DFT results

| Crystal | Space group | Case | Functional | Remark | CBM effective mass [m_0] |
|---|---|---|---|---|---|
| Cd3S2Se | No. 115 | - | r2SCAN meta-GGA | - | 0.13 |
| SnZrO3 | P4mm | - | rSCAN | - | 0.34 |
| RbGaHf2O6 | No. 123 | biaxially strained by +4.5% in the (110) plane | DFT (PBEsol) | - | 0.44 |
| delafossite CuGaO2 | R-3m | +1.5% uniaxial strain along [11-20], other dimensions held | DFT (PBEsol) | - | 0.46 |
| Cs2MnCl4 | No. 139 | - | DFT (PBEsol) | not the ground state; doubtful | 1.28 |
| Mg4ZnSeTe4 | No. 8 | - | r2SCAN meta-GGA | - | 0.19 |
| Ca2LaYCu2Se6 | No. 6 | - | r2SCAN meta-GGA | - | 0.53 |
| Pb2Hg6Se4Te3S | No. 42 | - | r2SCAN meta-GGA | - | 0.21 |
| CdI3 | No. 5 | biaxially strained by +2.4% in the (100) plane | rev-vdW-DF2 | - | 0.76 |
| B6As5Sb | No. 6 | biaxially strained by -2% in the (100) plane | r2SCAN meta-GGA | - | 0.30 |
| Pb2Hg3ZnS6 | No. 156 | - | TASK | - | 0.27 |
| Ba3Mg4Zn2Sb6 | P31m | -2.4% uniaxial strain along [11-20] | r2SCAN meta-GGA | - | 0.32 |
| Rb2SiH6 | No. 225 | - | mTASK | - | 0.48 |
| SbOBr | P4/nmm | +4.5% biaxial strain in the (001) plane, other dimensions held | HSE06+D3 | - | 0.35 |
| alpha-CF4 | - | 1.5 GPa | HSE06+D3 | - | 0.65 |
| In4AlP4Sb | Imm2 | at 2 GPa | DFT (PBEsol) | - | 0.07 |